formula & symmetry & case & theory & remark & result \\
\hline
K$_{3}$Ag$_{3}$As$_{2}$ & R-3m, no. 166 & Ag interstitial (Ag$_{\mathrm{i}}$) & r²SCAN+rVV10 with HSE06 band edges & - & donor level (1+/0) above E$_{v}$ 1.58 eV; donor level (1+/0) below E$_{c}$ 0.06 eV \\
SrNiN & Pnma, no. 62 & neutral Sr vacancy (VSr), site 4c at 0.01 0.25 0.01, Sr-rich & DFT (r2SCAN) & - & formation energy before relaxation 3.82 eV; total magnetic moment change ΔM -1.6 μB \\
tetragonal double perovskite Sr2CdWO6 & I4/m & (112) surface, ending in 2 O over O, from the bulk band edges & DFT (r2SCAN) & - & VBM depth below vacuum 6.42 eV \\
BiTeO$_{4}$ & C2, no. 5 & Bi vacancy (VBi), site 4c at 0.23 0.51 0.1 & r²SCAN with HSE06 band edges & further charges may be stable & no. of unpaired e⁻ (charge +1) 0.00; no. of unpaired e⁻ (charge 0) 1; no. of unpaired e⁻ (charge -1) 0.00 \\